With r²SCAN, we obtain for Hf1 In3 Pd4 [I4/mmm] a resistivity times mean free path along worst axis of 53.1 ×10⁻¹⁶ Ω m². Calculations on Y2ZnSe [Cmcm] with r²SCAN yield a resistivity times mean free path along worst axis of 25.9 ×10⁻¹⁶ Ω m². Calculations on In5 Pt1 [I4/mcm] with r²SCAN yield a resistivity times mean free path along worst axis of 41.0 ×10⁻¹⁶ Ω m². Calculations on Au3 Ca2 Ga4 Ni1 [P-4m2] with r²SCAN yield a resistivity times mean free path along worst axis of 47.6 ×10⁻¹⁶ Ω m². Calculations on Ni8 Si2 Zn1 [C2/m] with r²SCAN yield a resistivity times mean free path along worst axis of 11.3 ×10⁻¹⁶ Ω m². Calculations on Ca2 Hf1 Sb4 Sc1 [P2/m] with r²SCAN+rVV10 yield a resistivity times mean free path along worst axis of 67.9 ×10⁻¹⁶ Ω m². With r²SCAN, we obtain for Sr3PdPt8 [R-3m] a resistivity times mean free path along worst axis of 31.0 ×10⁻¹⁶ Ω m². Calculations on In2 Pt9 Sn1 [P4/mmm] with r²SCAN yield a resistivity times mean free path along worst axis of 17.3 ×10⁻¹⁶ Ω m². With r²SCAN+rVV10, we obtain for Sn1 Te5 [P2/m] a resistivity times mean free path along worst axis of 27.4 ×10⁻¹⁶ Ω m². With r²SCAN, we obtain for Sr2RhIr3Sn4 [P-4m2] a resistivity times mean free path along worst axis of 68.4 ×10⁻¹⁶ Ω m². Calculations on Hf1 Nb3 [Cmcm] with r²SCAN yield a resistivity times mean free path along worst axis of 8.55 ×10⁻¹⁶ Ω m². Calculations on Cu1 Ga2 Ir4 Mn1 [P4/mmm] with r²SCAN yield a resistivity times mean free path along worst axis of 17.1 ×10⁻¹⁶ Ω m². Calculations on SrAg5Se4 [Immm] with r²SCAN yield a resistivity times mean free path along worst axis of 102 ×10⁻¹⁶ Ω m². Calculations on Ag2 Mg1 Sr1 Zn2 [P-3m1] with r²SCAN yield a resistivity times mean free path along worst axis of 25.3 ×10⁻¹⁶ Ω m². With r²SCAN, we obtain for Au2 Pd1 Sr4 [Cm] a resistivity times mean free path along worst axis of 33.4 ×10⁻¹⁶ Ω m². With r²SCAN, we obtain for Al5 Pd4 Rh1 [P4/mmm] a resistivity times mean free path along worst axis of 11.1 ×10⁻¹⁶ Ω m².